Task: estimate the DFT (r2SCAN) result for Ba2ZnGa3Ge4 [P-4m2].
Answer: resistivity times mean free path along worst axis 161 ×10⁻¹⁶ Ω m²

Q: What does DFT (r2SCAN) give for orthorhombic VIr₃ [Pmmn]?
A: The resistivity times mean free path along worst axis is 15.1 ×10⁻¹⁶ Ω m².

Q: What does DFT (r2SCAN) give for orthorhombic Hf₆ZrIn [Amm2]?
A: The resistivity times mean free path along worst axis is 34.8 ×10⁻¹⁶ Ω m².

Task: estimate the DFT (r2SCAN) result for hexagonal YSc₃ [P6₃/mmc].
Answer: resistivity times mean free path along worst axis 33.0 ×10⁻¹⁶ Ω m² and spin polarisation of current 2 %